Computed values

We ran AM05 on Al$_{6}$Fe$_{5}$ (space group C2/m) and found that its DOS near E$_{F}$ (about ±0.4 eV) is 0.895 states/eV per atom, its spin polarization near the Fermi level is -42.21 % and its maximum local spin moment is 1.780 μB.
We ran r2SCAN on In$_\text{Zn}$ (4-fold site) in AlCaZn$_{3}$ (space group I4mm) (1/15 substitution) and found that its DOS near E$_{F}$ (about ±0.4 eV) is 0.381 states/eV per atom.
When neutral O$_\text{i}$ in AlGa$_{5}$N$_{6}$ (space group Pmm2) (48-atom supercell, referenced to the pure elements) is calculated with PBEsol, the formation energy is 1.60 eV.
When Mg substituting for Zn (site 3 of 3) in Sr2Pd4Zn5 (space group Fmmm) (1 in 15) is calculated with HSE06, the DOS near E$_{F}$ (about ±0.4 eV) is 0.302 states/eV per atom.
When Co$_{6}$NiPt$_{2}$ (space group C2/m) is calculated with vdW-DF2 (remark: doubtful: it includes the strain energy of another functional's geometry), the ΔE$_{f}$ is 0.09 eV/atom.
When Br$_\text{Se}$ in Ag$_{3}$RbSe$_{2}$ (space group P-3m1) (1/12 substitution) is calculated with HSE06, the calculated largest energy gap near the Fermi level is 1.165 eV, the calculated E$_{gap}$ (HOMO-LUMO) is 0.789 eV, the net spin magnetization integrated over the cell is 1 μB and the maximum local spin moment is 0.170 μB.
When Cd substituting for Ir in K2NaIrH6 (space group Fm-3m) (1 in 4) is calculated with LDA (remark: doubtful: it includes the strain energy of another functional's geometry), the substitution energy E$_{sub}$ is 4.20 eV.
When Mo$_\text{Pd}$ (site 1 of 2) in D022 Pd$_{3}$Ta (1/27 substitution) is calculated with OFR2 (remark: doubtful: it includes the strain energy of another functional's geometry), the substitution energy E$_{sub}$ is 1.61 eV.
When neutral V$_\text{W}$ (6-fold site) in As$_{6}$MoTaW$_{2}$ (space group Cm) (30-atom supercell, referenced to the pure elements) is calculated with PBEsol, the formation energy is 1.94 eV.
We ran rVV10 on MgGeF4 (space group P1) and found that its calculated energy gap is 4.57 eV.
When the (100) Al$_{5}$BaNiPt surface (space group Imm2) (slab thickness = 6.2 Å) is calculated with PBEsol, the DOS near E$_{F}$ (about ±0.2 eV) is 0.608 states/eV per atom.
We ran HSE06 on the (110) surface of HfMoO4 (space group I41/amd) (5.3 Å film) and found that its surface energy per unit area is 1.80 J m-2.
We ran PBEsol+DMFT on Fe$_{7}$Ni$_{2}$Pt$_{3}$ (space group P2/m) and found that its largest lasting magnetic moment of any d shell in the paramagnetic regime is 2.294 μB and its maximum instantaneous local moment of a d shell is 2.629 μB.
When C$_{5}$Ta$_{3}$V$_{2}$ (space group C2/m) is calculated with r2SCAN, the ΔE$_{f}$ is -0.66 eV/atom.
When S substituting for Se (next to 4 Ag and 2 Bi) in Ag3BiSe4 (space group C2/m) (1 in 16) is calculated with PBEsol, the substitution energy E$_{sub}$ is 0.07 eV.
When Nb substituting for Zr in ScZrRh2 (space group Fm-3m) (1 in 8) is calculated with r2SCAN+D3(BJ)-ATM+SOC, the DOS near E$_{F}$ (about ±0.4 eV) is 0.765 states/eV per atom.